DFT results

Q: What does r²SCAN ΔSCF on r²SCAN+rVV10 geometries give for a surface Hf atom (bonded to 6 O, and to O of the adsorbate; 1.6 Å below the adsorbate-free surface's top heavy atom; one of 2 alike) beside the adsorbed product of the step O-MoO2Cl* + H2O → O-MoO2(OH)* + HCl (earlier: MoO2Cl2 binds at O-H and loses Cl as HCl) on hydroxylated monoclinic HfO2(-111), with 2.3 terminal OH and 2.3 bridging OH per nm² (coverage 0.76 per nm²) (remark: its lab check passed, but had no case like this; its calibration, in a metal, may not carry over; the product may have lower forms; less sure for a transition metal in a compound)?
A: The core-level Hf 4f7/2 binding energy (from the vacuum level of the adsorbate-free surface, calibrated to one measured line) is 21.47 eV.